Computed values

crystal & symmetry & method & remark & largest spin moment on one atom [μB] \\
\hline
Mg$_2$InCr$_3$S$_8$ & R$\bar{3}$m & PBEsol & not the ground state & 2.778 \\